Calculated properties

Compound	Space group	Functional	Remark	Formation energy [eV/atom]
LaCoCu	No. 62	PBE	-	0.0
ordered CaSe0.25Te0.75	No. 115	PET-OMAD-S (machine-learned potential)	-	-1.5
Ge2SnSiO8	No. 47	PBEsol	-	-1.9
TiReTe4	No. 187	optB88-vdW	doubtful: it includes the strain energy of another functional's geometry	-0.1